DFT results

crystal	symmetry	case	method	result
Nb2AlN	No. 194	+1.2% (10-10) biaxial strain	PBEsol+D3(BJ)-ATM	density of states within about 0.2 eV of the Fermi level 0.284 states/eV per atom
K4CdZnSn2	No. 12	C2/m chemical order, 100% hetero-pairs	PET-OMAD-S (machine-learned potential)	volume 35.4 Å³/atom